- Sn2GeW3O15 (Cm): SevenNet-l3i5 (machine-learned potential) shear modulus (Hill average) 49.11 GPa, Young's modulus (Hill average) 132.2 GPa, highest zone-centre vibration of the computed cell 926.7 cm⁻¹, Poisson's ratio (Hill average) 0.346, longitudinal speed of sound in a polycrystal 5.520 km/s, transverse speed of sound in a polycrystal 2.677 km/s
- Ta2NbC3 (Immm), (010) surface, 8.9 Å film: DFT-PBEsol surface energy 1.79 J/m2
- Sn4Bi2Se7 (C2/m), substitutional antimony impurity at the tin site (site 2 of 2), x_Sb = 25%: DFT (LDA) (remark: doubtful) density of states within about 0.4 eV of the Fermi level 0.258 states/eV per atom
- ordered Ge1.5Si1.5N4 (Pm): DFT-PBE lattice constant a 7.875 Å, lattice constant b 3.014 Å, lattice constant c 7.881 Å
- Hf4TeSe6S (P3m1): MACE-MPA-0+D3(BJ) (machine-learned potential) shear modulus (Hill average) 24.03 GPa, Young's modulus (Hill average) 55.57 GPa, highest zone-centre vibration of the computed cell 289.7 cm⁻¹, Poisson's ratio (Hill average) 0.156
- Na2Cu2TeO6 (C2/m), neutral sodium-on-copper antisite, 33-atom host supercell, chemical potentials taken from the elemental phases: DFT-PBEsol formation energy -1.59 eV
- Pd: DFT-PBEsol lattice constant a 3.874 Å, density 12.15 g/cm³, mean distance to the nearest neighbour 2.740 Å, shortest distance between two atoms 2.740 Å; vs lab value: a = 3.89 Å (cubic), density 12.02 g/cm³ (cubic, 293 K)
- Rb2SnO2 (P212121), (100) facet, thickness t = 8.8 Å: PET-OMat-S (machine-learned potential) surface energy 0.19 J/m2
- ordered In0.5Al0.5N (R3m), neutral indium interstitial, 28-atom simulation cell: DFT (LDA) calculated widest gap near the Fermi level 0.926 eV, calculated gap between filled and empty levels 0.000 eV; vs lab value: In0.5Al0.5N (alloy, wurtzite, P63mc): optical gap 2.56 eV (film, sputtered on sapphire, degenerate n-type 10^20-10^21 cm-3, Burstein-Moss shifted)
- CaZrCo4Si4 (C2/m), (010) facet, thickness t = 7.6 Å: DFT-PBEsol work function 4.33 eV
- C15 TiCo2, substitutional zirconium impurity at the titanium site, x_Zr = 25%: TPSS density of states within about 0.4 eV of the Fermi level 1.369 states/eV per atom
- PtTeSe, two-dimensional (2D) nanosheet: DFT-PBEsol (remark: doubtful) electron affinity 3.85 eV
- SbFeO3 (R3m), neutral antimony monovacancy, 30-atom host supercell, chemical potentials taken from the elemental phases: DFT-PBEsol (remark: doubtful) formation energy 4.09 eV
- Sc2AlN3 (I4/mmm): DFT-PBE bulk modulus 202 GPa
- In2NAs (R3m): DFT (LDA) density of states within about 0.4 eV of the Fermi level 0.186 states/eV per atom
- MgSnO2 (P21/m), (010) facet, thickness t = 5.3 Å: DFT (r2SCAN) electron affinity 2.95 eV
- PtNiSi (Imm2), substitutional cobalt impurity at the nickel site, doped at 1 in 8, biaxially strained by +3% in the (110) plane: DFT-PBEsol substitution energy 0.10 eV
- BeAlCo2 (Fm-3m): WC (remark: doubtful: it includes the strain energy of another functional's geometry) energy of mixing from BeCo and AlCo in the Pm-3m structure 39.76 meV/atom
- LiHg3 (P63/mmc), ε_biaxial = +1.2%, strain plane (0001): optB88-vdW density of states within about 0.4 eV of the Fermi level 0.269 states/eV per atom
- Na2HgSn (F-43m), neutral mercury monovacancy, 32-atom host supercell, chemical potentials taken from the elemental phases: revPBE+D3(BJ) (remark: doubtful: it includes the strain energy of another functional's geometry) formation energy 1.24 eV
- VSe2 (P-3m1), two-dimensional (2D) nanosheet, layer count 4: PBE+D3(BJ) (remark: not the ground state) mean distance to the nearest neighbour 2.468 Å, height between the outermost atoms 21.15 Å, mean spacing of the layers 5.992 Å
- hcp Gd (P63/mmc): DFT (r2SCAN) net magnetic moment 7.93 μB/atom; vs lab value: saturation moment per atom 7.63 μB (hcp)
- wurtzite ZnS (P63mc), (10-10) facet, thickness t = 16.7 Å: LAK electron affinity 3.40 eV; vs lab value: ZnS (zincblende, F-43m): electron affinity 3.9 eV
- LaSi2NbO8 (I-4m2): DFT (LDA) volume 11.5 Å³/atom
- HfSeTe (P3m1), two-dimensional (2D) nanosheet, layer count 3: PBE+D3(BJ) cleavage energy 0.48 J/m2
- NbRu2Al (P4/mmm): AM05 (remark: doubtful: it includes the strain energy of another functional's geometry) formation energy -0.52 eV/atom
- NiSi2 (Fm-3m), (110) facet, thickness t = 11.5 Å: SevenNet-0 (machine-learned potential) surface energy 0.83 J/m2
- BaSrRu2O6 (Imm2), N substituting for O (site 2 of 3), 8.33% N: DFT-PBE lattice constant a 5.725 Å, lattice constant b 7.795 Å, lattice constant c 5.772 Å, mean distance from the doped site to its 2 nearest neighbours 1.818 Å, change in volume per atom -0.276 %
- Sn2GeSeTe2 (P3m1), (11-20) surface, 4.3 Å film: revPBE ionization energy 4.51 eV
- ordered Al0.5Ga0.5 (P4/mmm): PET-OMat-S (machine-learned potential) volume 17.6 Å³/atom
- InSe (R3m), two-dimensional (2D) nanosheet, 1L: optB88-vdW formation energy -0.46 eV/atom
- Si2CGe (Cm), (010) facet, thickness t = 8.6 Å: DFT-PBE electron affinity 4.78 eV